DFT results

3-layer stack of GaS in AbbA CaaC AbbA stacking, stacking listed bottom to top, anions in uppercase by HSE06 on r2SCAN+rVV10 geometries (remark: not checked against measurements) -> calculated band gap 2.67 eV
antipolar orthorhombic (Pbca) Hf0.5Zr0.5O2 with Er on 18.8% of the cation sites and compensating vacancies on 4.69% of the O sites, stress-free, one quasi-random Hf13Zr13Er6O61 cell by r2SCAN+rVV10 (remark: not checked against measurements; the antipolar phase is strongly distorted; a more distorted form of the stress-free antipolar phase is lower; 4f levels left out) -> calculated band gap (counting any defect levels) 4.25 eV
monoclinic (P21/c) Hf0.5Zr0.5O2 with Sc on 6.25% of the cation sites and Ta on 6.25% of the cation sites, stress-free, one quasi-random Hf14Zr14Sc2Ta2O64 cell by DFT-HSE06 (remark: not checked against measurements) -> calculated band gap (counting any defect levels) 5.17 eV
B1-phase Ga<sub>0.75</sub>Sc<sub>0.25</sub>N with Gd occupying 8.33% of cation sites, no applied stress, one SQS realization with cell contents Ga<sub>32</sub>Sc<sub>12</sub>Gd<sub>4</sub>N<sub>48</sub> by DFT-r2SCAN (remark: the same calculation in HSE06 missed its lab check; 4f levels left out) -> calculated band gap (counting any defect levels) 2.14 eV
gallium-doped Hf<sub>0.5</sub>Zr<sub>0.5</sub>O<sub>2</sub> in the polar Pca2_1 phase, Ga on 6.25% of cation sites with compensating V_O on 1.56% of O sites, zero pressure, single Hf<sub>15</sub>Zr<sub>15</sub>Ga<sub>2</sub>O<sub>63</sub> SQS realization, uniform (no nucleation or domain walls) switching via Pbcm with through-plane O displacement past the cations by HSE06 on r2SCAN+rVV10 geometries -> calculated band gap (at the transition state) 4.91 eV
the 180° domain wall on (010) in polar orthorhombic (Pca21) Hf0.5Zr0.5O2, with the tetragonal pattern reversed and the polar layers in register, which is locally Pbca, cations ordered in planes that alternate along c by HSE06 on r2SCAN+rVV10 geometries (remark: not checked against measurements) -> calculated band gap (of a single domain, on the supercell's k-mesh) 5.62 eV, calculated band gap (with the walls, on the supercell's k-mesh) 5.58 eV, valence band edge relative to a single domain's -0.01 eV, conduction band edge relative to a single domain's -0.06 eV
GaN (wurtzite), (0001) film, +3% biaxial strain, homogeneous polarization switching via the h-BN-like structure by HSE06 on r2SCAN+rVV10 geometries -> calculated band gap (at the transition state) 2.84 eV
anatase TiO<sub>2</sub> co-doped with 2 Sc and 2 Ta on Ti sites per 8 formula units, lowest-energy arrangement identified, zero stress, space group P-1 by DD-PBE0 on r2SCAN+rVV10 geometries (remark: not checked against measurements) -> calculated band gap 3.86 eV
tetragonal ZrO<sub>2</sub>:Ce (P42/nmc, Ce at 9.38% of cations), no applied stress, one SQS realization with cell contents Zr<sub>29</sub>Ce<sub>3</sub>O<sub>64</sub> by HSE06 on r2SCAN+rVV10 geometries (remark: not checked against measurements) -> calculated band gap (counting any defect levels) 4.15 eV
h-BN-like AlN with 16.7% B substitution on the cation sublattice, layers constrained to be planar, epitaxially strained to the (0001) plane of the wurtzite phase at -3% biaxial strain, single Al<sub>40</sub>B<sub>8</sub>N<sub>48</sub> SQS by r2SCAN+rVV10 (remark: the same calculation in HSE06 missed its lab check) -> calculated band gap (counting any defect levels) 3.53 eV
perovskite CaTiO3 with 1 Mg for Ti and 2 Ta for Ti in 8 formula units, lowest arrangement found, stress-free, space group P1 by DD-PBE0 on r2SCAN+rVV10 geometries (remark: not checked against measurements) -> calculated band gap 4.05 eV
perovskite SrTiO3 with 2 La for Sr and 1 Sr vacancy in 4 formula units, lowest arrangement found, stress-free, space group Amm2 by HSE06 on r2SCAN+rVV10 geometries (remark: not checked against measurements) -> calculated band gap 3.73 eV